Simulation summary

HSE06-D3(BJ)//r2SCAN+rVV10 run on InF3(01-12), reaction In(OH)2* + F* + H2O(g) → In(OH)3* + HF(g) at a top In atom (originally bonded to 6 F), 1.17 nm² cell (remark: not checked against measurements) finished: reaction energy of ligand uptake = 0.06 eV
r2SCAN+rVV10 run on bare (010) face of beta-phase Ga₂O₃, reaction Ga(OiPr)2* + iPrOH(g) → Ga(OiPr)3* + H* (on O) at a top Ga atom (originally bonded to 3 O), 1.37 nm² cell (remark: not checked against measurements; a state may be metastable; the surface is metastable, as it has a lower form) finished: reaction energy of ligand uptake = -1.37 eV
rev-vdW-DF2//r2SCAN+rVV10 run on chlorinated monoclinic HfO2(-111), with 9.2 Cl per nm², reaction Hf(CH3COO)2* + Cl* + CH3COOH(g) → Hf(CH3COO)3* + HCl(g) at a top Hf atom (originally bonded to 4 O and 3 Cl), 1.31 nm² cell (remark: not checked against measurements; includes the strain of a crowded layer; may include a rearrangement of the surface) finished: reaction energy of ligand uptake = -0.70 eV
rev-vdW-DF2//r2SCAN+rVV10 run on ScF3(100) at its fivefold site, reaction Sc* + F* + CF3COOH(g) → Sc(CF3COO)* + HF(g) at a top Sc atom (originally bonded to 5 F), 1.62 nm² cell (remark: not checked against measurements; includes a rearrangement of the surface) finished: reaction energy of ligand uptake = -0.61 eV
rev-vdW-DF2//r2SCAN+rVV10 run on (001) facet of SnF₄, reaction Sn(Me2amd)* + F* + H(Me2amd)(g) → Sn(Me2amd)2* + HF(g) (Me2amd = N,N'-dimethylacetamidinate) at a top Sn atom (originally bonded to 6 F), 1.65 nm² cell (remark: not checked against measurements) finished: reaction energy of ligand uptake = -0.48 eV
ωB97M-V//r2SCAN+rVV10 run on α-AlF3(11-20), reaction Al(NMe2)2* + F* + Ga(NMe2)3(g) → Al(NMe2)3* + GaF(NMe2)2(g) at a top Al atom (originally bonded to 5 F), 1.39 nm² cell (remark: not checked against measurements; a state may be metastable) finished: reaction energy of ligand uptake = 1.49 eV
ωB97M-V//r2SCAN+rVV10 run on (101̄4) facet of MnCl₂, reaction Mn* + Cl* + HCOOH(g) → Mn(HCOO)* + HCl(g) at a top Mn atom (originally bonded to 5 Cl), 1.58 nm² cell (remark: not checked against measurements) finished: reaction energy of ligand uptake = 0.14 eV
RPBE//r2SCAN+rVV10 run on β-ZrF₄(100) slab with one ZrF₄ unit added, reaction ZrI* + F* + HI(g) → ZrI2* + HF(g) at the added Zr atom (originally bonded to 6 F), 1.54 nm² cell (remark: not checked against measurements) finished: reaction energy of ligand uptake = 0.53 eV
rev-vdW-DF2//r2SCAN+rVV10 run on β-ZrF₄(100) slab with one ZrF₄ unit added, reaction Zr(acnac)* + F* + Hacnac(g) → Zr(acnac)2* + HF(g) (acnac = 4-iminopent-2-en-2-olate) at the added Zr atom (originally bonded to 6 F), 1.54 nm² cell (remark: not checked against measurements) finished: reaction energy of ligand uptake = -0.52 eV
RPBE//r2SCAN+rVV10 run on fluorinated α-Al2O3(0001), with 10.2 F per nm², reaction Al(NMe2)* + F* + HNMe2(g) → Al(NMe2)2* + HF(g) at a top Al atom (originally bonded to 3 F and 3 O), in a rebuilt form of the surface, 1.37 nm² cell (remark: not checked against measurements; the surface has many rebuilt forms, and lower ones may exist) finished: reaction energy of ligand uptake = 0.95 eV
rev-vdW-DF2//r2SCAN+rVV10 run on HfO₂(1̄11) (monoclinic, fluorinated surface, 18.3 F/nm²), reaction Hf(CH3COO)2* + F* + CH3COOH(g) → Hf(CH3COO)3* + HF(g) at a top Hf atom (originally bonded to 6 F; already out on the surface, 6.3 Å from its lattice site), in a rebuilt form of the surface, 1.31 nm² cell (remark: not checked against measurements; includes a rearrangement of the surface; the last uptake includes an O atom's return to its site; the surface has many rebuilt forms, and lower ones may exist; the surface is metastable, as it has a lower form) finished: reaction energy of ligand uptake = -0.26 eV
r2SCAN+rVV10 run on hexacoordinate site on the (011̄2) face of GaF₃, reaction GaBr* + F* + HBr(g) → GaBr2* + HF(g) at a top Ga atom (originally bonded to 6 F), 2.01 nm² cell (remark: not checked against measurements; a state may be metastable) finished: reaction energy of ligand uptake = -0.01 eV